DFT results

Formula  Space group  Functional  Elastic constant C44 [GPa]  Poisson's ratio (Hill average)  Longitudinal speed of sound in a polycrystal [km/s]  Transverse speed of sound in a polycrystal [km/s]  Elastic Debye temperature [K]
RaNiBr6  R-3m, No. 166  PET-MAD-S 1.6 (machine-learned potential)  11.82  0.283  2.650  1.458  154.6